Simulation summary

Crystal, Symmetry, Theory, Result
KSrVF6, P-31c, r2SCAN+U, shortest V–F bond length 1.95 Å; shortest Sr–F bond length 2.43 Å; shortest K–F bond length 2.65 Å
monoclinic Ni3Pd4, "C2/m, no. 12", DFT (r2SCAN), shortest Ni–Pd bond length 2.59 Å